When orthorhombic terbium rhodium oxide TbRhO$_3$ (space group Pnma, #62) is calculated with r²SCAN, the average Bader charge of Tb is 2.20 e, the average Bader charge of Rh is 1.30 e and the average Bader charge of O is -1.17 e.

When orthorhombic gold indium antimonide Au$_3$In$_2$Sb (space group Cmcm, #63) is calculated with r²SCAN, the average Bader charge of Au is -0.64 e, the average Bader charge of In is 0.75 e and the average Bader charge of Sb is 0.44 e.

When Ba3Sr7Ca2 (space group Cmmm) is calculated with r²SCAN, the average Bader charge of Ba is 0.59 e, the average Bader charge of Sr is -0.01 e and the average Bader charge of Ca is -0.85 e.

We ran r2SCAN+rVV10 on PaSnBr6 (space group C2/m) and found that its average Bader charge of Pa is 2.31 e, its average Bader charge of Sn is 1.24 e and its average Bader charge of Br is -0.59 e.

We ran r2SCAN+rVV10 on monoclinic TlCaGeBr$_5$ (space group C2/c, #15) and found that its average Bader charge of Tl is 0.71 e, its average Bader charge of Ca is 1.57 e, its average Bader charge of Ge is 1.00 e and its average Bader charge of Br is -0.66 e.

When Sr3Pt2Zn3 (space group Cmcm) is calculated with r²SCAN, the average Bader charge of Sr is 1.32 e, the average Bader charge of Pt is -1.58 e and the average Bader charge of Zn is -0.27 e.

We ran r²SCAN on tetragonal Sc-Hf-In compound Sc$_6$HfIn (space group P4/mmm, #123) and found that its average Bader charge of Sc is 0.84 e, its average Bader charge of Hf is -2.72 e and its average Bader charge of In is -2.31 e.

We ran r²SCAN on tetragonal magnesium iridium silicide MgIr$_2$Si (space group P4/mmm, #123) and found that its average Bader charge of Mg is 1.62 e, its average Bader charge of Ir is -1.59 e and its average Bader charge of Si is 1.57 e.